Calculated properties

We ran SevenNet-l3i5 (machine-learned potential) on Re1 Ta8 (space group I4/mmm, #139) and found that its bulk modulus is 216 GPa.
We ran r2SCAN on In1 Ru3 Ta8 (space group P4/mmm, #123) and found that its bulk modulus is 202 GPa.
When Cu4MgCd3Bi4 (space group P-43m) is calculated with PET-OMAD-S (machine-learned potential), the bulk modulus is 64 GPa.
We ran PET-OMAD-S (machine-learned potential) on Lu1 Na1 Te2 (space group P$\bar{6}$m2, #187) and found that its bulk modulus is 28 GPa.
When Ru2Co2Ag (space group I4mm) is calculated with PET-OMat-S (machine-learned potential), the bulk modulus is 171 GPa.
We ran r2SCAN+D3(BJ) on Se8 Ti3 Zr1 (space group R$\bar{3}$m, #166) and found that its bulk modulus is 36 GPa.
When Co1 Pt1 Rh6 (space group Cmmm, #65) is calculated with PBEsol, the bulk modulus is 281 GPa.
When B1 Br1 O3 Sn2 (space group P321, #150) is calculated with HSE06, the bulk modulus is 35 GPa.
When Al4 Ca1 Sr5 (space group P4/mmm, #123) is calculated with PET-OMat-S (machine-learned potential), the bulk modulus is 22 GPa.
When Ag2 As2 Cs3 K1 (space group Pm, #6) is calculated with PBEsol, the bulk modulus is 19 GPa.
We ran WC on Al2 Ta1 Zn1 (space group P4/mmm, #123) and found that its bulk modulus is 138 GPa.
When Ba1 Bi2 Ca4 O2 (space group Pmm2, #25) is calculated with r2SCAN, the bulk modulus is 50 GPa.